Calculations on ordered Nb4Mo0.5W0.5 (space group P-1) with DFT-PBEsol yield an average nearest-neighbor distance around W (CN = 8) of 2.778 angstrom.